Computed values

We ran r²SCAN on orthorhombic barium titanate (+3% uniaxial strain parallel to [010]) and found that its hole effective mass m$_h$* harmonically averaged over directions is 1.299 m₀, its strain energy per atom is 6.532 meV/atom and its stress along the uniaxial loading direction (positive for tension) is 5.335 GPa.
We ran PBEsol on cuprite (cuprous oxide) (+2.4% (111) biaxial strain, out-of-plane dimension fixed) (remark: doubtful) and found that its strain energy per atom is 8.866 meV/atom.